DFT results

Compound  Symmetry  Case  Theory  T_N^MFA (linear response) [K]
CoMgH3  #62  transition: Néel  r2SCAN linear response, mean field  1307